When Ba3SrO8 (space group Immm) is calculated with hybrid DFT (HSE06), the theoretical energy gap is 4.04 eV.